Calculated properties

Within r2SCAN ΔSCF, Sr on Al's site in wurtzite AlN [P63mc] (charge -1, atom: Al with 4 N at 1.82 to 1.92 Å, 3.2 Å from the defect) (remark: such values missed their lab check, which had only other elements) is found to have a core-level Al 2p binding-energy shift (relative to the perfect crystal) of -0.69 eV, an initial-state part of the Al 2p shift (relative to the perfect crystal) of -0.66 eV and a final-state (screening) part of the Al 2p shift (relative to the perfect crystal) of -0.03 eV.
Within PBEsol ΔSCF on r2SCAN geometries, a defect pair of a substitutional Cl impurity at the O site and a H interstitial (Cl_{O}–H_{i}) in sapphire (aluminium oxide) (charge 0, atom: Al with 1 H at 1.54 Å, 4 O at 1.79 to 2.30 Å and 1 Cl at 2.38 Å, 1.5 Å from the defect) (remark: such values missed their lab check, which had only other elements) is found to have a core-level Al 2p binding-energy shift (relative to the perfect crystal) of -0.30 eV.
An Al atom (bonded to 2 O at 1.79 to 1.94 Å and 2 N at 1.87 to 1.89 Å; 2.0 Å from the defect's centre; 0.8 Å into the Al0.25Ga0.75N from the interface at the Ga face (0001) of Al0.25Ga0.75N) at an N vacancy (charge +3; 1.5 Å into the Al0.25Ga0.75N from the interface at the Ga face (0001) of Al0.25Ga0.75N) in a stack of Al2O3 layer on the (0001) surface of Al0.25Ga0.75N was studied in PBEsol ΔSCF on HSE06 geometries (remark: atoms' shifts narrowly missed their lab check; one small model of the interface; the glass has partly ordered; includes a wider rearrangement of the stack; atoms move off their sites; the frozen core made Al's shifts 12% off in test molecules; not converged with the cell's size), where its core-level Al 2p binding-energy shift (relative to the same atom without the defect) equals 1.35 eV and its initial-state part of the Al 2p shift (relative to the same atom without the defect) equals 1.30 eV.
Within HSE06 ΔSCF, an Al atom (bonded to 3 O at 1.77 to 1.78 Å and 1 Si at 2.39 Å; 1.6 Å from the defect's centre; 2.0 Å into the amorphous Al2O3 from the interface) at an O vacancy (charge 0; 0.6 Å into the amorphous Al2O3 from the interface) in a stack of amorphous Al2O3/amorphous SiO2 heterostructure (remark: atoms' shifts narrowly missed their lab check; one small model of the interface; the frozen core made Al's shifts 12% off in test molecules) is found to have a core-level Al 2p binding-energy shift (relative to the same atom without the defect) of -0.29 eV.
Within PBEsol ΔSCF on HSE06 geometries, an Al atom (bonded to 4 O at 1.75 to 1.84 Å; 2.3 Å from the defect's centre; 0.7 Å into the amorphous Al2O3 from the interface) at an O vacancy (charge 0; 0.4 Å into the amorphous Al2O3 from the interface) in a stack of amorphous Al2O3/amorphous InGaZnO4 heterostructure (remark: atoms' shifts narrowly missed their lab check; one small model of the interface; includes a wider rearrangement of the stack; the frozen core made Al's shifts 12% off in test molecules) is found to have a core-level Al 2p binding-energy shift (relative to the same atom without the defect) of -0.19 eV, an initial-state part of the Al 2p shift (relative to the same atom without the defect) of -0.14 eV and a final-state (screening) part of the Al 2p shift (relative to the same atom without the defect) of -0.05 eV.
A defect pair of a substitutional Al impurity at the Zn site and a substitutional Mg impurity at the Zn site (Al_{Zn}–Mg_{Zn}) in indium gallium zinc oxide [P2/m] (Ga and Zn ordered in rows, charge +1, atom: Al with 5 O at 1.79 to 2.23 Å, part of the defect) was studied in HSE06 ΔSCF on r2SCAN geometries (remark: such values missed their lab check, which had only other elements), where its core-level Al 2p binding-energy shift (relative to Al on Ga's site at charge 0) equals 0.60 eV.